Calculated properties

formula; space group; method; maximum local spin moment [Bohr magnetons]
InCo7O12; Im-3; PBE+U; 1.970